Computed values

r2SCAN+U run on InTiF₄ (space group C2/c) finished: electron density-of-states effective mass = 9.9 m₀, Nc at 300 K = 7.8e+20 cm⁻³, separation between the lowest conduction band and the next one of the same spin = 0.00 eV, ΔE from CBM to opposite-spin CBM = 0.52 eV, hole mass = 6.2 m₀, density of states effective mass of holes = 3.8 m₀
DFT-r2SCAN run on Na3OsH7 (space group P42/mnm) finished: electron density-of-states effective mass = 2.0 m₀, Nc at 300 K = 7e+19 cm⁻³, CB1–CB2 separation = 0.38 eV, hole mass = 16 m₀, density of states effective mass of holes = 18 m₀, effective density of states for holes at T = 300 K = 2e+21 cm⁻³
DFT-r2SCAN run on Ba₃Gd₂IrO₉ (space group P-3m1) finished: electron density-of-states effective mass = 1.8 m₀, Nc at 300 K = 5.9e+19 cm⁻³, separation between the lowest conduction band and the next one of the same spin = 0.13 eV, ΔE from CBM to opposite-spin CBM = 3.55 eV, hole mass = 1.7 m₀, density of states effective mass of holes = 1.8 m₀
r2SCAN+U run on MgNiMnF₆ (space group P-31c) finished: electron density-of-states effective mass = 17 m₀, Nc at 300 K = 1.8e+21 cm⁻³, separation between the lowest conduction band and the next one of the same spin = 0.00 eV, ΔE from CBM to opposite-spin CBM = 0.67 eV, hole mass = 7.0 m₀, density of states effective mass of holes = 17 m₀
r2SCAN+rVV10 run on C₈H₇N₃S₂ (space group P2₁2₁2₁) finished: electron density-of-states effective mass = 5.2 m₀, Nc at 300 K = 3e+20 cm⁻³, CB1–CB2 separation = 0.00 eV, hole mass = 4.2 m₀, density of states effective mass of holes = 5.9 m₀, effective density of states for holes at T = 300 K = 3.6e+20 cm⁻³
DFT-r2SCAN run on Rb₅PuO₆ (space group C2/m) finished: electron density-of-states effective mass = 16 m₀, Nc at 300 K = 1.6e+21 cm⁻³, separation between the lowest conduction band and the next one of the same spin = 0.00 eV, ΔE from CBM to opposite-spin CBM = 0.17 eV, hole mass = 5.0 m₀, density of states effective mass of holes = 6.9 m₀
DFT-r2SCAN run on Li₂TlTaS₄ (space group I-42m) finished: electron density-of-states effective mass = 3.0 m₀, Nc at 300 K = 1.3e+20 cm⁻³, CB1–CB2 separation = 0.29 eV, hole mass = 0.70 m₀, density of states effective mass of holes = 2.7 m₀, effective density of states for holes at T = 300 K = 1.1e+20 cm⁻³
r2SCAN+rVV10 run on Rb2CeScS4 (space group P2/m) finished: electron density-of-states effective mass = 0.81 m₀, Nc at 300 K = 1.8e+19 cm⁻³, separation between the lowest conduction band and the next one of the same spin = 0.08 eV, ΔE from CBM to opposite-spin CBM = 0.06 eV, hole mass = 35 m₀, density of states effective mass of holes = 12 m₀